- ZrSiO₄ (space group I4₁/amd), C substituting for O, each chemical potential set to the energy per atom of the pure element: rev-vdW-DF2 with HSE06 band edges (remark: not checked against measurements) defect formation enthalpy with the Fermi energy at midgap 8.93 eV, thermodynamically stable charge state at EF = E_VBM + Eg/2 0.00 e
- a-In-Zn-O (cation ratio In:Zn = 1:1), no defects: HSE06 on r2SCAN geometries (remark: such values missed their lab check; a learned potential made the glass) mean ¹⁷O QCC magnitude (C_Q, average of 7 quenched configurations) 2.80 MHz, mean absolute ¹⁷O quadrupolar coupling constant C_Q (minimum of 7 quenched samples) 2.63 MHz, mean absolute ¹⁷O quadrupolar coupling constant C_Q (maximum of 7 quenched samples) 3.04 MHz, 1σ scatter of the mean quadrupole coupling constant magnitude C_Q of ¹⁷O over 7 quenched samples 0.14 MHz, mean magnitude of the ⁶⁷Zn nuclear quadrupole coupling constant C_Q, averaged over 7 quenched samples 21.7 MHz, mean size of the quadrupole coupling C_Q of ⁶⁷Zn, lowest of 7 quenched samples 19.4 MHz
- gas-phase ligand exchange Cu(iPr-amd) + SiH2Cl2 → CuH + SiHCl2N(C(CH3)(NCH(CH3)2))(CH(CH3)2), iPr-amd: N,N'-diisopropylacetamidinate: transition-state theory with Eckart tunneling on ωB97M-V//ωB97X-D3(BJ) (remark: not checked against measurements; overstated, as the saddle lies below the reactants) high-pressure-limit log₁₀(reaction efficiency per collision) at 100 °C -6.3, high-pressure-limit log₁₀(reaction efficiency per collision) at 200 °C -6.4, high-pressure-limit log₁₀(reaction efficiency per collision) at 300 °C -6.5, high-pressure-limit log₁₀(reaction efficiency per collision) at 400 °C -6.5
- a-SiO₂, 1.4 free OH per square nanometre, ligand transfer O* + BF3 → O-BF2* + F*, which hands F to a top Si atom (originally bonded to 4 O), simulation cell with a 1.45 nm² cross-section parallel to the surface: rev-vdW-DF2//r2SCAN+rVV10 (remark: not checked against measurements; one patch of a glass that a learned potential made; the site is in a strained three-membered ring; the surface is metastable, as it has a lower form) adsorption energy before reaction (negative if bound) -0.39 eV, reaction energy ΔEr from the isolated reactants to the product -1.64 eV
- hydroxylated (11̄02) surface of α-Al₂O₃ with OH coverages of 4.1 nm⁻² (terminal) and 4.1 nm⁻² (bridging), O atom (bonded to H and C, and to Al of the surface; accepting an H bond from O, donating an H bond to O) of intact adsorbed EtOH, θ = 0.82 nm⁻²: r2SCAN+rVV10 r(O-H) 1.02 angstrom, r(O-C) 1.46 angstrom, adsorbate–substrate bond distance d(O–Al) 1.93 angstrom, H···A hydrogen-bond length (accepted from O) 2.25 angstrom, H···O hydrogen-bond length (as donor) 1.55 angstrom, z − z(top heavy atom of the adsorbate-free surface) 0.2 angstrom
- rock-salt ZnO co-doped with 8.33 at.% Li and 8.33 at.% B (cation basis), unstressed, disorder represented by a single Zn₄₀Li₄B₄O₄₈ quasirandom cell: HSE06 on r2SCAN+rVV10 geometries (remark: the same calculation in r2SCAN+rVV10 missed its lab check) energy relative to the wurtzite phase 221.1 meV per formula unit
- monoclinic HfO2 (space group P21/c), C on O's site next to La on Hf's site, on the O site with 3 Hf neighbours at a mean 2.08 Å, net spin 0 μB at charge +3 and 1 μB at charge +2: r2SCAN (remark: it has rearranged away from the named sites; the host also self-traps holes; such values missed their lab check) full width at half maximum of the emission band at 0 K for hole capture at charge +2 0.60 eV
- 4H-SiC (space group P6₃mc), B substituting for Si complexed with Ga substituting for Si, 4H polytype, charge -1, spin 1/2, on the hexagonal site of Si and the hexagonal site of Si, about C1 symmetry, nucleus: B with 4 C at 1.67 to 1.82 Å, part of the defect, 1.67 Å from the atom with the most spin: DD-PBE0 on HSE06 geometries isotropic hyperfine parameter a for ¹¹B -16.3 MHz, A_dip(¹¹B) (A∥ = A_iso + 2A_dip) 1.58 MHz, e²qQ/h for ¹¹B 0.72 MHz, Voronoi spin population of the atom 0.005 electrons